DFT results

| Crystal | Symmetry | System | Method | Remark | Result |
|---|---|---|---|---|---|
| the aqueous cleavage of the W-O bond of WO2(OH)-OWO2OH (a cluster model of WO3) by acid hydrolysis with H3O⁺ | - | 2 further explicit waters, etchant at 1 mol/L, hydrolysis | r2SCAN-D4/SMD//B3LYP-D4 | this method missed its lab check; includes the metal's uptake of water; the metal may hold too few waters; forms with a further bridge, which can be much lower, were left out | relative Gibbs energy of the pre-reactive complex (25 °C, separated reactants as zero) -10.0 kJ/mol; G(product complex) − G(separated reactants) at 25 °C 20.5 kJ/mol |
| a-InGaZnO (In:Ga:Zn = 2:3:1) | - | 10 non-hydroxyl O atoms (those within 4 Å of the defect) at interstitial H (charge -1; as a hydroxyl; nearest metals Zn at 2.3 Å, Zn at 2.4 Å, Ga at 2.5 Å, Ga at 2.6 Å and Zn at 2.7 Å) | r²SCAN | not checked against measurements; a learned potential made the glass; metals trap two of the electrons, and in HSE06 such forms are almost never as stable as charge +1; without the cell's charged background, about 0.2 eV higher per unit of positive charge | mean initial-state O 1s core-level shift (CLS) in binding energy vs. the same atoms without the defect -0.07 eV |
| Ge–O bond cleavage by HF in the germanium silicate cluster model GeF$_{3}$-OSi(OH)$_{3}$ in aqueous solution | - | +3 explicit H2O, 1 M etchant, associative route, 2nd alternative to the lowest route found | LC-ωPBE-D3(BJ)/SMD//B3LYP-D4 | this method missed its lab check; rough, as a constrained structure stands in for a saddle | Gibbs free energy of activation ΔG‡ at 25 °C for the greatest climb from the reactants or any previously reached minimum 42.0 kJ/mol |
| monoclinic zirconium dioxide | No. 14 | Ta–Sc defect pair (Ta$_\text{Zr}$–Sc$_\text{Zr}$), most favourable atomic arrangement for each defect charge | HSE | not checked against measurements | change in defect formation energy at -1.5% volumetric strain under hydrostatic deformation, charge state 0 -81 meV; change in defect formation energy at +1.5% volumetric strain under hydrostatic deformation, charge state 0 81 meV; strain-induced shift in formation energy under -2% in-plane biaxial strain on (001), charge state q = 0 -190 meV; strain-induced shift in formation energy under +2% in-plane biaxial strain on (001), charge state q = 0 154 meV; ΔE$_{f}$ (q = 0) at -1% strain under uniaxial stress along [100] -23 meV; ΔE$_{f}$ (q = 0) at +1% strain under uniaxial stress along [100] 25 meV |
| reaction AlH2(Cp)* → AlH2* + (Cp)* on Al/Cu-terminated η2-CuAl(001) (axes b < c < a) | - | - | r2SCAN+rVV10//rev-vdW-DF2 | this method puts whole depositions too far uphill | ΔE of reaction with adsorbates at infinite separation -0.03 eV |
| amorphous Ta$_{2}$O$_{5}$ with 4.7 OH groups/nm² | - | C atom (bonded to H, N and C; one of 2 alike) of intact adsorbed pyridine, at a coverage of 0.79/nm² | r2SCAN on r2SCAN+rVV10 geometries | one small patch, and a learned potential made the glass; the surface is metastable, as it has a lower form | Bader charge on C in the ground state 0.54 e; q$_{Bader}$(C) with the core hole (hole charge included) -0.70 e; number of electrons gained by the adsorbate on core-hole formation from Bader analysis, which overestimates the charge transfer 0.15; CLS_max − CLS_min for C 1s over like atoms (initial state) 0.16 eV |
| monoclinic gallium(III) oxide | - | Nb-on-Ga substitution (Nb$_\text{Ga}$), Ga site surrounded by 6 O atoms averaging 2.00 Å away, m$_{tot}$(q = +2) = 0 μB, m$_{tot}$(q = +1) = 1 μB | DD-r2SCAN + one-dimensional multiphonon theory with HSE06 coupling | other routes probably dominate; such values missed their lab check badly, and real capture can be far faster | electron capture cross section by direct multiphonon emission at 300 K for the defect in charge state +2 4.6e-16 cm² |
| In-Zn-O in the amorphous phase (In:Zn at. ratio 5:1) | - | H atom (neighbours In at 1.89 Å (which has 4 O), In at 2.12 Å (5 O); nearest O at 2.73 and 2.84 Å) at an O vacancy holding one H (charge +1; as H on metal; the missing O was bonded to 3 In and 1 Zn; nearest metals In at 2.1 Å, In at 2.2 Å, In at 2.6 Å, Zn at 3.3 Å and In at 3.4 Å) | r²SCAN | such values missed their lab check, which had only other elements; a learned potential made the glass | ²H quadrupole coupling constant C_Q 0.032 MHz; η$_{Q}$ 0.71 |